Calculated properties

HSE06 run on O interstitial near the amorphous ZrO₂/amorphous Al₂O₃ interface, 2.7 Å into the amorphous Al2O3 from interface 1, bonded to 1 Al + 1 O at charge +2, bonded to 2 Al + 1 Zr at charge -2, Fermi level at the VBM of amorphous ZrO2, against O2 molecules (remark: one site in one model; not checked against measurements) finished: formation energy (charge +2) = -1.41 eV, formation energy (charge +1) = 0.16 eV, formation energy (charge 0) = 1.30 eV
r²SCAN run on In on Hf's site near the interface of amorphous HfO2 on amorphous InGa3Zn2O8, 0.6 Å into the amorphous HfO2 from interface 2, at a site bonded to 6 O, Fermi level at the VBM of amorphous InGa3Zn2O8, against tetragonal In and hcp Hf (remark: one site in one model; includes a wider rearrangement of the stack; not converged with the cell's size; not checked against measurements) finished: formation energy (charge +1) = 6.22 eV